First-principles data

| compound | space group | case | theory | remark | result |
|---|---|---|---|---|---|
| polar orthorhombic (Pca21) ZrO2 with Y on 6.25% of the cation sites and compensating vacancies on 1.56% of the O sites | - | stress-free, one quasi-random Zr30Y2O63 cell, uniform polarization reversal with oxygen crossing the cation planes, through Pbcm | r2SCAN+rVV10 | not checked against measurements | switching barrier 132.9 meV per formula unit; energy of the reversed state relative to the start, with the dopants left in place 2.5 meV per formula unit; spontaneous polarization (half the charge switched along c) 66.6 μC/cm² |
| free-standing (001) slab of polar orthorhombic (Pca21) ZrO2 with 3 cation layers | - | polarization along c, per 27 Å² cell: 2 H2O on each side, 1 H⁺ removed from the positive side and added to the negative side | PBEsol on r2SCAN+rVV10 geometries | not checked against measurements; rough, as the bare film leaves this phase | energy change from the bare film (per cell, taking up H2O, negative if favorable) -5.502 eV |
| gas-phase reaction MoO2Cl2 + HCOOH → MoO2(HCOO)Cl + HCl | - | - | transition-state theory with Eckart tunneling on CCSD(T)//ωB97X-D3(BJ) | the same calculation in ωB97M-V missed its lab check on rates; its basis overbinds saddles with such heavy atoms, so the barrier is probably too low | log10 of the rate constant in cm³ molecule⁻¹ s⁻¹ (100 °C, high-pressure limit) -18.6; log10 of the rate constant in cm³ molecule⁻¹ s⁻¹ (200 °C, high-pressure limit) -17.7; log10 of the rate constant in cm³ molecule⁻¹ s⁻¹ (300 °C, high-pressure limit) -17.2; log10 of the rate constant in cm³ molecule⁻¹ s⁻¹ (400 °C, high-pressure limit) -16.7 |
| Al-doped monoclinic ZrO2 (P21/c) with Al on 6.25% of cation sites and charge-compensating vacancies on 1.56% of O sites | - | +1% biaxial strain relative to the polar phase's (001) plane, lowest-energy orientation for this phase, one Zr30Al2O63 SQS cell | r2SCAN+rVV10 | not checked against measurements | shortest edge of the pseudocubic cell 5.094 Å; middle edge of the pseudocubic cell 5.174 Å; longest edge of the pseudocubic cell 5.309 Å |
| cubic nickel monoaluminide | Pm-3m, no. 221 | randomly located oxygen interstitial defects (O_i), defect-to-lattice-site ratio 11.8:100 | PBEsol | - | typical distance from O to the nearest O 2.61 Å; typical distance from O to the nearest Al 1.80 Å; typical distance from O to the nearest Ni 1.97 Å; typical distance from Al to the nearest Al 2.79 Å; typical distance from Al to the nearest Ni 2.38 Å; typical distance from Ni to the nearest Ni 2.66 Å |
| orthorhombic Hf3As2 | Pnma, no. 62 | r2SCAN-optimized geometry with lattice parameters b < c < a | r2SCAN with spin–orbit coupling + Boltzmann transport with a constant mean free path | the same calculation in r2SCAN missed its lab check | apparent carrier density from the size of the mean Hall coefficient at 295 K 0.535 ×10²² cm⁻³; Hall mobility at 295 K per nm of mean free path 3.25 cm²/(V s) |
| hexagonal ruthenium metal | P63/mmc, no. 194 | adsorbed N* on the (0001) facet, N adsorbed in an hcp hollow at the close-packed B-type step ({111}-like microfacet) and coordinated to 2 terrace and 1 step-bottom Ru, one adsorbate per 8.1 Å of step, unreconstructed stepped (01-19) surface, alternating A- and B-type steps, average terrace width 10.5 Å | r2SCAN+rVV10 on rescaled PBEsol geometries | not checked against measurements | energy relative to its best terrace site 0.49 eV |
| pristine Cu(100) surface | - | etch step CF4(g) → CF3 (on 1 Cu) + F (on 2 Cu) (CF4 breaking its C-F bond), surface area of 1.01 nm² per cell | r2SCAN+rVV10 | - | Bader charge of the reacting Cu atom at the transition state 0.19 e; Bader charge of the reacting C atom at the transition state 2.20 e; Bader charge of the reacting F atom at the transition state -0.67 e |
| reaction GaHCl(g) + e⁻ → GaCl⁺(g) + H⁻(g) + e⁻ | - | - | ωB97M-V//ωB97X-D3(BJ) | not checked against measurements | thermochemical threshold energy at 0 K 10.08 eV |
| amorphous InGaZnO4 | - | O atom (bonded to 1 In and 2 Ga; 2.92 Å from the defect) at an O vacancy holding one H (charge -1; as H on metal; the missing O was bonded to 1 In, 1 Ga and 1 Zn; nearest metals In at 1.9 Å, Ga at 2.1 Å, Zn at 2.1 Å, Ga at 2.8 Å and Ga at 3.2 Å) | r2SCAN | such values missed their lab check; a learned potential made the glass; it may ionize in a larger cell; metals trap two of the electrons, and in HSE06 such forms are almost never as stable as charge +1 | quadrupole coupling C_Q of ¹⁷O 4.97 MHz; field-gradient asymmetry η 0.02 |
| cubic nickel | Fm-3m, no. 225 | oxygen in an interstitial position (O_i), ferromagnetic state, in equilibrium with 1 bar H2O and 1 bar H2, in the absence of compound formation | RPBE | this method missed its lab check on heats of solution | log10 of the solubility in O atoms per host atom (100 °C) -43.3; log10 of the solubility in O atoms per host atom (400 °C) -24.9; log10 of the solubility in O atoms per host atom (800 °C) -16.2 |
| SiI2N(C(CH3)(NCH3))(CH3)* → SiIN(C(CH3)(NCH3))(CH3)* + I* on the Si-terminated CoSi2(111) surface | - | - | harmonic transition-state theory on optB88-vdW//rev-vdW-DF2 | the same calculation in rev-vdW-DF2 missed its lab check on barriers | log10 of the forward rate constant in s⁻¹ (200 °C) 9.7; log10 of the forward rate constant in s⁻¹ (300 °C) 10.2; log10 of the forward rate constant in s⁻¹ (400 °C) 10.6; log10 of the backward rate constant in s⁻¹ (300 °C, per site at unit coverages) 7.2 |
| Si on Hf's site near the interface of amorphous HfO2 on amorphous InGaZnO4 | - | 2.5 Å into the amorphous HfO2 from interface 2, at a site bonded to 6 O | r2SCAN | one site in one model; includes a wider rearrangement of the stack; the same calculation in HSE06 missed its lab check | effective correlation energy U (charge +1) -0.70 eV |
| tetragonal KIn4 | I4/mmm, no. 139 | geometry optimized at the r²SCAN level | r2SCAN with spin–orbit coupling | - | ballistic conductance per area (across the (001) plane) 0.164 ×10¹⁵ S/m²; ballistic conductance per area (across the (100) plane) 0.385 ×10¹⁵ S/m²; ballistic conductance per area (across the (110) plane) 0.365 ×10¹⁵ S/m²; ballistic conductance per area (across the (101) plane) 0.365 ×10¹⁵ S/m²; ballistic conductance per area (across the (111) plane) 0.354 ×10¹⁵ S/m² |
| the reaction AlCpI2* → AlI2* + (Cp)* on Al/Co-terminated CoAl(110) | - | - | r2SCAN+rVV10//rev-vdW-DF2 | this method puts whole depositions too far uphill; a bond is so stretched that an adsorbate may be little more than its pieces; close to its periodic image, so may depend on the cell's size; the slab's lower magnetic state isn't used | reaction energy (each species adsorbed separately) 0.46 eV |
| short-circuited Al(111)/wurtzite Al0.67Sc0.33N(0001)/Al(111) capacitor | - | 8 cation planes thick, ordered alloy with zigzag chains of the rarer cation, fcc Al strained to fit the film, abrupt single-domain model, with 1/3 F added for each outermost cation at its top interface | RPBE on r2SCAN+rVV10 geometries | not checked against measurements; an electrode reconstructed; such voltages were far off in lab checks, mostly with the wrong sign | built-in voltage (top electron barrier minus bottom, at zero displacement field) 0.30 V |
| CCHCC(C)O* → CCHC* + CCO* on Ir(211) | - | - | RPBE//rev-vdW-DF2 | - | activation barrier from the adsorbed reactant 0.90 eV |
| the reaction MoH2Cp2* → MoHCp2* + H* on Si-terminated hexagonal MoSi2(10-11) | - | - | rev-vdW-DF2 | this method missed its lab check | activation barrier from the adsorbed reactant 0.22 eV; energy of the transition state relative to the gas-phase reactant -1.02 eV |
| clean Si(001)-2×1, strained by +3.0% in its plane | - | reaction SiH2Cl2(g) → SiH2Cl* + Cl* (dissociative adsorption; the two halves go to facing atoms of two dimer rows) at whichever two nearby dimer atoms give the lowest path (bare Si and bare Si), 2.51 nm² cell | r2SCAN+rVV10 | not checked against measurements; a bare dimer is flat rather than buckled in some state; on this stretched face a flat dimer may be lower | reaction energy (from the separated reactants to the product) -2.29 eV; reaction energy (from the separated reactants to the product, at the best site found) -2.47 eV |
| the reaction AlCl3I* → AlCl3* + I* on Al-terminated θ-CuAl2(001) | - | - | rev-vdW-DF2 | this method missed its lab check | activation barrier from the adsorbed reactant 0.01 eV |
| β-Ga2O3:In (C2/m) with [In] = 3.2×10²¹ cm⁻³ (8.33% of the Ga sites) | - | neutral dopant in a periodic supercell, site coordinated by 6 O, undoped r2SCAN lattice parameters, without SOC | TASK on r2SCAN geometries | not checked against measurements | shift of the valence band edge on doping (aligned at the host's cores) -0.036 eV; spectral weight kept by the valence band edge 94 %; share of the valence band edge on In 0.8 %; shift of the conduction band edge on doping (aligned at the host's cores) 0.010 eV; spectral weight kept by the conduction band edge 99 %; share of the conduction band edge on In 5.7 % |
| amorphous indium gallium zinc oxide with an atomic ratio of In:Ga:Zn = 5:1:3 | - | O atom (bonded to 3 In; 2.97 Å from the defect) at an O vacancy holding two H (charge 0; as two H on metals; the missing O was bonded to 3 In and 1 Zn; nearest metals In at 1.9 Å, In at 2.5 Å, In at 2.5 Å, Zn at 2.6 Å and In at 3.6 Å) | HSE06 on r2SCAN geometries | such values missed their lab check; a learned potential made the glass | quadrupole coupling C_Q of ¹⁷O 5.06 MHz |
| elementary step AlH(CH3)2Cl* + Ti(CH3)Cl2* → Ti(CH3)2Cl2* + AlH(CH3)Cl* on the Al-terminated (110) surface of γ-TiAl | - | - | harmonic transition-state theory on optB88-vdW//rev-vdW-DF2 | the same calculation in rev-vdW-DF2 missed its lab check on barriers; close to its periodic image, so may depend on the cell's size; a lower path, on which other bonds change too, may exist; the barrier may be far too high, as the path may not begin at the reactant's lowest pose; only an estimate, as no saddle converged | log10 of the backward rate constant in s⁻¹ (300 °C, per site at unit coverages) 3.4 |
| an isolated pair of neutral Y and Au atoms | - | lowest electronic state found, the interaction energy over the bare nuclei's repulsion | scalar-relativistic r2SCAN | not checked against measurements | screening function (0.35 Å apart) 0.0821; screening function (0.4 Å apart) 0.0646; screening function (0.45 Å apart) 0.0510; screening function (0.5 Å apart) 0.0402; screening function (0.6 Å apart) 0.0261; screening function (0.7 Å apart) 0.0177 |
| a single Ta adatom on graphene | - | - | transition-state theory on r2SCAN+rVV10 | this method missed its lab check on barriers | rate per path of hopping in the easiest direction (25 °C) 120 s⁻¹; rate per path of hopping in the easiest direction (100 °C) 15000 s⁻¹; rate per path of hopping in the easiest direction (250 °C) 3.6e+06 s⁻¹; rate per path of hopping in the easiest direction (400 °C) 7.6e+07 s⁻¹ |
| monoclinic (P21/c) ZrO2 with Te on 3.12% of the cation sites | - | stress-free, one quasi-random Zr31TeO64 cell | r2SCAN+rVV10 | - | mean static permittivity (at fixed strain) 20.3; lowest principal static permittivity (at fixed strain) 16.7; middle principal static permittivity (at fixed strain) 21.6; highest principal static permittivity (at fixed strain) 22.7 |
| electron-attachment-induced cleavage of vapor-phase IrFCl3 into neutral IrCl3 and the atomic fluorine anion | - | - | PBE0-D3(BJ)//ωB97X-D3(BJ) | not checked against measurements | thermochemical threshold energy at 0 K -0.06 eV |
| the gas-phase dissociative ionization e⁻ + CF2CFCF2 → CF2CFCF⁺ + F + 2 e⁻ | - | parent molecule: pentafluoroallyl radical | CCSD(T)//ωB97X-D3(BJ) | not checked against measurements | thermochemical threshold energy at 0 K 13.41 eV |
| gas-phase reaction Ga(tBu)3 + H2O → Ga(tBu)2(OH) + isobutane | - | - | transition-state theory on r2SCAN-D4//PBE0-D3(BJ) | not checked against measurements; the barrier from the reactants' complex may be much higher | log10 of the rate per molecule in s⁻¹ under 100 Pa of the co-reactant (200 °C) -0.3; log10 of the rate per molecule in s⁻¹ under 100 Pa of the co-reactant (300 °C) 0.1; log10 of the rate per molecule in s⁻¹ under 100 Pa of the co-reactant (400 °C) 0.5 |
| Br–Pt pair (neutral atoms, isolated) | - | lowest state found, classical two-body scattering using the repulsive portion of V(R), COM collision energy | scalar-relativistic r2SCAN | not checked against measurements | momentum-transfer cross section (at 100 eV) 4.83 Å²; momentum-transfer cross section (at 300 eV) 3.21 Å²; momentum-transfer cross section (at 1000 eV) 1.84 Å²; momentum-transfer cross section (at 3000 eV) 1.02 Å² |
| amorphous indium gallium zinc oxide with an atomic ratio of In:Ga:Zn = 4:2:3 | - | O atom (neighbours Ga at 1.89 Å (which has 4 O), Ga at 2.11 Å (5 O), In at 2.16 Å (5 O), Zn at 2.17 Å (4 O); 1.68 Å from the defect) at an O vacancy (charge +2; the missing O was bonded to 1 In, 1 Ga and 1 Zn; nearest metals Zn at 2.0 Å, Ga at 2.5 Å, In at 2.5 Å, Zn at 3.2 Å and Ga at 3.6 Å), broadening of 1 eV, energy axis shifted so the ZnO peak matches experiment | LAK with a full core hole on r2SCAN geometries | such values missed their lab check; a learned potential made the glass | onset of the O K-edge absorption (where the cross-section reaches 0.25 Mb) 532.52 eV; centroid of the O K-edge absorption (over 528 to 548 eV) 538.31 eV; peak energy of the O K-edge absorption (1st of 2 peaks) 534.1 eV; peak energy of the O K-edge absorption (2nd of 2 peaks) 537.6 eV |
| the gas-phase reaction Ga(CH2Ph)Cl2 → GaCl2 + CH2Ph | - | - | PBE0-D3(BJ) | not checked against measurements | bond dissociation enthalpy at 298 K 247.6 kJ/mol; reaction entropy at 298 K and 1 bar 175 J/(mol K) |